Computed values

- HfZrN2 in P4/mmm, at 9 GPa: PBE cell volume per atom 11.4 Å³ per atom
- Ga3AlPAs3 in Amm2, +1.6% uniaxial strain along [010]: LDA cell volume per atom 21.8 Å³ per atom
- monoclinic GaIn<sub>4</sub>NSb<sub>4</sub> in Cm: MACE-MPA-0 (machine-learned potential) cell volume per atom 29.6 Å³ per atom
- monoclinic CoMn<sub>2</sub>Ni in P2/m, (001) in-plane biaxial strain of +2.4%: PBEsol cell volume per atom 10.5 Å³ per atom